compound & space group & system & method & remark & result \\
\hline
triiron tetraselenide & R-3 & sulfur-on-selenium substitution (SSe) (4-fold site), 1 out of 16 & PBEsol+DMFT & - & largest persistent d-electron local moment in the paramagnet 0.987 μB; largest instantaneous d-shell magnetic moment 1.968 μB \\
MgCuO2 & Cmme & lithium-on-copper substitution (LiCu), 1 out of 8 & PBEsol+DMFT & - & largest persistent d-electron local moment in the paramagnet 0.763 μB; largest instantaneous d-shell magnetic moment 0.954 μB \\
molybdenum(IV) oxide & - & thin (110)-oriented layer, thickness ≈ 10 Å, S substituted for the outermost O & PBEsol+DMFT & - & largest persistent d-electron local moment in the paramagnet 0.266 μB; largest instantaneous d-shell magnetic moment 1.721 μB; quasiparticle mass renormalisation 1.213 \\
TiMnGaC & P-6m2 & neutral titanium vacancy (VTi), supercell of 32 atoms & PBEsol+DMFT & - & largest persistent d-electron local moment in the paramagnet 1.863 μB; largest instantaneous d-shell magnetic moment 2.527 μB \\
MnNi6Al & P4/mmm & - & PBEsol+DMFT & - & largest persistent d-electron local moment in the paramagnet 3.411 μB; largest instantaneous d-shell magnetic moment 3.607 μB \\
Cs3CoCl5 & I4/mcm & - & PBEsol+DMFT & - & largest persistent d-electron local moment in the paramagnet 2.874 μB; largest instantaneous d-shell magnetic moment 2.896 μB \\
LaCoGe3(100) slab & I4mm & 6.5-Å-thick slab & PBEsol+DMFT & - & largest persistent d-electron local moment in the paramagnet 0.240 μB; largest instantaneous d-shell magnetic moment 1.416 μB; quasiparticle mass renormalisation 1.237 \\
CoNi3 & P-6m2 & neutral nickel vacancy (VNi) (next to 12 Ni), supercell of 36 atoms & PBEsol+DMFT & - & largest persistent d-electron local moment in the paramagnet 1.019 μB; largest instantaneous d-shell magnetic moment 1.685 μB \\
ScHfRhCo & F-43m & - & PBEsol+DMFT & - & largest persistent d-electron local moment in the paramagnet 0.478 μB; largest instantaneous d-shell magnetic moment 1.486 μB; quasiparticle mass renormalisation 1.501 \\
MnBiS2Cl & Pnma & - & PBEsol+DMFT & not the ground state & largest persistent d-electron local moment in the paramagnet 4.832 μB; largest instantaneous d-shell magnetic moment 4.849 μB \\
Heusler FeCo2Ge & Fm-3m & Mg substituting for Co, 1 in 16 & PBEsol+DMFT & - & largest persistent d-electron local moment in the paramagnet 2.548 μB; largest instantaneous d-shell magnetic moment 2.740 μB \\
TaWCr4 & F-43m & - & PBEsol+DMFT & - & largest persistent d-electron local moment in the paramagnet 0.279 μB; largest instantaneous d-shell magnetic moment 1.962 μB \\
4H-ZnS & P63mc & Nb substituting for Zn (site 2 of 2), 1 in 16 & PBEsol+DMFT & - & largest persistent d-electron local moment in the paramagnet 2.475 μB; largest instantaneous d-shell magnetic moment 2.717 μB \\
V6GeSb & Pm-3 & zinc-on-germanium substitution (Zn(Ge)), 1 out of 4 & PBEsol+DMFT & - & largest persistent d-electron local moment in the paramagnet 0.326 μB; largest instantaneous d-shell magnetic moment 1.924 μB \\
akimotoite (MgSiO3) & R-3 & Co substituting for Mg, 1 in 8 & PBEsol+DMFT & - & largest persistent d-electron local moment in the paramagnet 2.871 μB; largest instantaneous d-shell magnetic moment 2.893 μB \\
RhPt2ZnO6 & Cmmm & - & PBEsol+DMFT & - & largest persistent d-electron local moment in the paramagnet 0.234 μB; largest instantaneous d-shell magnetic moment 1.230 μB \\
ZrMnRh2 & Fm-3m & - & PBEsol+DMFT & - & largest persistent d-electron local moment in the paramagnet 3.980 μB; largest instantaneous d-shell magnetic moment 4.075 μB \\
CrAl4 & - & thin (101)-oriented layer, approximately 12 Å in thickness, {215}-oriented in the parent tetragonal frame, gallium in place of the outermost aluminum & PBEsol+DMFT & - & largest persistent d-electron local moment in the paramagnet 2.672 μB; largest instantaneous d-shell magnetic moment 3.161 μB \\
Al4Co & C2/m & - & PBEsol+DMFT & - & largest persistent d-electron local moment in the paramagnet 0.094 μB; largest instantaneous d-shell magnetic moment 1.329 μB; quasiparticle mass renormalisation 1.171 \\
Ru2Cl5I & Amm2 & - & PBEsol+DMFT & - & largest persistent d-electron local moment in the paramagnet 0.297 μB; largest instantaneous d-shell magnetic moment 1.402 μB \\
Co2PtPdSi2 & P4mm & - & PBEsol+DMFT & - & largest persistent d-electron local moment in the paramagnet 0.237 μB; largest instantaneous d-shell magnetic moment 1.358 μB \\
Y2CoMnO6 & P21/c & - & PBEsol+DMFT & - & largest persistent d-electron local moment in the paramagnet 2.968 μB; largest instantaneous d-shell magnetic moment 3.153 μB \\
MgV2Ga4 & I4/mmm & tantalum-on-vanadium substitution (Ta(V)), 1 out of 8 & PBEsol+DMFT & doubtful: the result may owe much to the strain of another method's geometry & largest persistent d-electron local moment in the paramagnet 0.738 μB; largest instantaneous d-shell magnetic moment 2.062 μB \\
TbFe2Si2 & I4/mmm & neutral N interstitial, 25-atom cell & PBEsol+DMFT & not the ground state & largest persistent d-electron local moment in the paramagnet 0.314 μB; largest instantaneous d-shell magnetic moment 1.692 μB \\
IrRh2Pt(11-20) slab & R-3m & 4.1-Å-thick slab & PBEsol+DMFT & - & largest persistent d-electron local moment in the paramagnet 0.316 μB; largest instantaneous d-shell magnetic moment 1.326 μB; quasiparticle mass renormalisation 1.219 \\
DyNiIn2 & Cmcm & (001) surface, 7.4 Å film & PBEsol+DMFT & - & largest persistent d-electron local moment in the paramagnet 0.046 μB; largest instantaneous d-shell magnetic moment 0.996 μB; quasiparticle mass renormalisation 1.091 \\
NiB2SiO6 & R-3 & - & PBEsol+DMFT & - & largest persistent d-electron local moment in the paramagnet 1.890 μB; largest instantaneous d-shell magnetic moment 1.918 μB \\
A15 Nb3Au & - & vanadium-on-niobium substitution, doped with 16.7% vanadium & PBEsol+DMFT & - & largest persistent d-electron local moment in the paramagnet 1.079 μB; largest instantaneous d-shell magnetic moment 2.148 μB \\
ferrous molybdate & F-43m & - & PBEsol+DMFT & - & largest persistent d-electron local moment in the paramagnet 3.753 μB; largest instantaneous d-shell magnetic moment 3.796 μB \\
K2CoF2Br2 & C2/m & - & PBEsol+DMFT & - & largest persistent d-electron local moment in the paramagnet 2.940 μB; largest instantaneous d-shell magnetic moment 2.955 μB \\
BaMn2PAs(100) slab & I4mm & 3.8-Å-thick slab & PBEsol+DMFT & - & largest persistent d-electron local moment in the paramagnet 3.459 μB; largest instantaneous d-shell magnetic moment 3.623 μB \\
Ag2Cr3TaS8 & R-3m & neutral sulfur vacancy (VS) (next to 1 Ag and 3 Cr), supercell of 28 atoms & PBEsol+DMFT & - & largest persistent d-electron local moment in the paramagnet 3.288 μB; largest instantaneous d-shell magnetic moment 3.493 μB \\